DFT results

GGA-PBEsol gives a (10-10)-oriented slab of IrPt2 (film thickness ~12 Å, {211}-oriented with respect to the parent cubic axes, Ag in place of the outermost Pt) a mean nearest-neighbour distance of 2.672 Å, a thickness t measured between outermost atomic centres of 11.35 Å and a substituent–host nearest-neighbor distance in the film of 2.805 Å.